| crystal | case | functional | remark | result |
|---|---|---|---|---|
| gaseous OsO3F2 | name: difluorotrioxoosmium | B2GP-PLYP-D3(BJ)//ωB97X-D3(BJ) | not checked against measurements; the double hybrid and the other functionals disagree; spin-contaminated | IE_ad 13.18 eV; vertical electron detachment energy of the anion 3.12 eV |
| gaseous IrO2I2 | name: diiododioxoiridium | r²SCAN-D4//ωB97X-D3(BJ) | not checked against measurements | adiabatic ionization energy (rearranged cation) 8.93 eV; EA_ad 3.74 eV |